First-principles data

IrN2 in P2_1/c, monoclinic, +1.2% uniaxial strain along [010]; SevenNet-l3i5 (machine-learned potential); energy relative to the unstrained cell: 2.105 meV/atom; uniaxial stress, positive in tension: 5.872 GPa